Simulation summary

PET-OMAD-S (machine-learned potential) run on Sc5PdGa4 in P4/mmm finished: bulk modulus = 87 GPa
r²SCAN run on HfMn4As2 in No. 136 (remark: doubtful) finished: net magnetic moment = 0.91 μB per atom
HSE06 run on ScNi2Cu4 in No. 139 finished: density of states within about 0.4 eV of the Fermi level = 0.385 states/eV per atom
LDA run on Sn5S6Se4 in P3m1, neutral Sn vacancy (site 2 of 5), 45-atom cell, from the pure elements (remark: doubtful: it includes the strain energy of another functional's geometry) finished: formation energy = 3.21 eV
PBEsol run on TlTaSe3 in Pnma, (001) surface, 22.1 Å film finished: ionization potential = 5.03 eV
r²SCAN run on GdPd2Si(100) in No. 62, 3.7 Å film finished: work function = 2.57 eV
r2SCAN+SOC run on TaNbGe in Pnma, (001) surface, 4.2 Å film finished: surface energy = 2.28 J/m²
PBEsol run on Mo4BSi in P4/mcc, (110) surface, 8.1 Å film finished: calculated band gap = 0.00 eV
PET-OMat-S (machine-learned potential) run on Sc4Hf4CoIr3Cu4 in No. 215 finished: formation energy = -0.56 eV per atom
r²SCAN run on HgZn2S3 in No. 44 finished: volume = 21.5 Å³ per atom
HSE06 run on TiVN in No. 156 (remark: doubtful: it includes the strain energy of another functional's geometry) finished: formation energy = -1.24 eV per atom
DD-RSH-CAM run on SrSnF6 in R-3 finished: calculated widest gap near the Fermi level = 13.60 eV, calculated gap between filled and empty levels = 13.60 eV
HSEsol run on Ni4Si in I4/m, (110) surface, 11.5 Å film finished: density of states within about 0.2 eV of the Fermi level = 0.553 states/eV per atom
r²SCAN run on AgBSe2 in No. 122 finished: formation energy = -0.13 eV per atom
HSE06 run on T′-La438, iron on the nickel site (Fe_Ni) (site 1 of 2), 1 in 6 (remark: doubtful: it includes the strain energy of another functional's geometry) finished: substitution energy = -3.89 eV
HSE06 run on LiPoO2Br(001) in No. 11, 21.5 Å film finished: electron affinity = 3.68 eV